Within PET-OMAD-S (machine-learned potential), Br₂Cl₄Cs₂Hf [I4/mmm] is found to have a K_0 of 11 GPa.
Al₄InP₄Sb [R3m] was studied in PET-OMat-S (machine-learned potential), where its K_0 equals 67 GPa.
In2SSe2 [R-3m] was studied in PET-OMAD-S+D3(BJ) (machine-learned potential), where its K_0 equals 48 GPa.
Within DFT-PBEsol, HfNi₆Ta [P6̄m2] is found to have a K_0 of 226 GPa.
AgCaGe₂Pt [I4̄m2] was studied in DFT-HSE06, where its K_0 equals 93 GPa.
Within DFT-PBEsol, Mo₂Ti₃ [R3̄m] is found to have a K_0 of 164 GPa.
Within SevenNet-l3i5 (machine-learned potential), La₂MgO₂ [I4/mmm] is found to have a K_0 of 46 GPa.
Within DFT-PBEsol, Mo₆NbTaTi₄ [Cm] is found to have a K_0 of 203 GPa.